DFT results

Formula & Symmetry & System & Theory & Result \\
\hline
cubic Sr3BiAs3 & P2_13 & - & hybrid DFT (HSE06) & calculated minimum direct energy gap 1.64 eV \\
arsenolite (As4O6) & Fd-3m & F on O's site & r2SCAN+rVV10, against HSE06's band edges & donor transition level of the dopant below the conduction-band minimum 2.31 eV; defect acceptor level above the valence band edge 3.09 eV; deepest defect energy level (above the VBM or below the CBM, whichever is closer) 2.31 eV \\
Ba2O & P4/nmm & (100) surface & r2SCAN+rVV10 & work function Φ 2.19 eV \\
orthorhombic InAl3O6 (120) surface & Pna2_1 & - & DFT (r2SCAN) & E_surf 1.69 J/m² \\
hexagonal La3OsIr2In3 & P-62m & - & DFT (r2SCAN) & atomic volume 23.3 Å^3/atom \\
YZr3N4 & R-3m & (01-15) surface & DFT (r2SCAN) & work function Φ 2.37 eV \\
orthorhombic Li3VO4 (010) surface & Pmn2_1 & - & DFT (r2SCAN) & E_vac − E_VBM 6.54 eV \\
monoclinic Ag2Ga2Te3Se & C2 & - & hybrid DFT (HSE06) & calculated Eg 1.26 eV \\
orthorhombic Zr3Re10N20 & Pnnm & neutral N vacancy (VN), N-rich & DFT (r2SCAN) & ΔEf 0.26 eV \\
cubic Zr2C & Fd-3m & - & DFT (r2SCAN) & density ρ 6.16 g/cm³; energy above the convex hull of competing phases -3 meV atom⁻¹; energy of cohesion 7.07 eV atom⁻¹; DOS at the Fermi level 0.29 per eV per atom \\
Na2CdTe2 & Ibam & - & r2SCAN+rVV10 & calculated Eg 1.98 eV \\
hexagonal Ti3C2Sb & P6_3/mmc & interstitial He atom (He_i) & DFT (r2SCAN) & interstitial helium binding energy -3.78 eV; relaxation volume of one He interstitial 9.9 Å^3; He-induced change in net cell magnetic moment (one atom added) 0.00 μB \\